First-principles data

* hexagonal NbS2 (niobium(IV) sulfide) (space group No. 186), sheet, 1 layer: PBE+D3(BJ) E_vac − E_F 5.30 eV
* HfMoN2 (space group P-6m2), (11-20) surface, 4.4 Å film: PBE E_vac − E_F 3.48 eV
* SnGeO4, (100) film, about 10 Å thick ({110} on the underlying tetragonal axes), with Te for the outermost O: PBE+D3(BJ) E_vac − E_F 4.40 eV
* monoclinic NbSnS2Se2 (space group No. 10), sheet, 2 layers: LDA E_vac − E_F 5.79 eV
* tetragonal CsMn2P2(101) surface (space group No. 139), 11.1 Å film: PBE E_vac − E_F 3.69 eV
* Y2C2IBr, selenium substitutional on bromine (Se_{Br}) in a sheet, 1 in 4: LDA (remark: doubtful) E_vac − E_F 4.44 eV
* cubic zirconium(III) nitride(001) surface, 15.9 Å film: PBEsol (remark: doubtful) E_vac − E_F 2.30 eV; vs experimental value: ZrN (Fm-3m): work function = 3.9 eV
* orthorhombic Ta2VC3(001) surface (space group No. 71), 9.1 Å film: LDA E_vac − E_F 4.24 eV
* ZrTiSi2 (space group Pmn21), (100) surface, 5.6 Å film: LDA E_vac − E_F 4.15 eV
* Ce2NiSi3 (space group P-6m2), (11-20) surface, 8.1 Å film: PBEsol E_vac − E_F 3.75 eV
* tetragonal YCo2Ge2(100) surface (space group No. 139), 7.8 Å film: PBE E_vac − E_F 4.07 eV
* tetragonal SnSb (tin antimonide) (space group No. 119), (100) surface, 5.9 Å film: PBE E_vac − E_F 4.04 eV
* trigonal Ti2Co2NiSi4(11-20) surface (space group No. 156), 7.5 Å film: PBE E_vac − E_F 4.26 eV
* hexagonal ScHfSi(10-10) surface (space group No. 194), 16.1 Å film: PBEsol E_vac − E_F 3.44 eV
* monoclinic Pt3Ge(010) surface (space group No. 12), 7.8 Å film: PBEsol E_vac − E_F 5.33 eV
* monoclinic SrCa5(100) surface (space group No. 12), 9.7 Å film: PBE E_vac − E_F 2.84 eV